{"formula": "Cu8Co", "sg": "P-3m1", "xc": "r2SCAN meta-GGA", "bulk modulus [GPa]": 167}